At the r²SCAN+rVV10 level, monoclinic La6SbAs2P3 (space group #12) shows a volume per atom of 29.4 A^3/atom.

According to r²SCAN, tetragonal SrRhSn3 (space group #107) has a volume per atom of 25.7 A^3/atom.

According to r²SCAN, tetragonal UCTe (space group #129) has a volume per atom of 21.2 A^3/atom.

At the r²SCAN+rVV10 level, rhombohedral Cs2SrU3Se8 (space group #160) shows a volume per atom of 39.5 A^3/atom.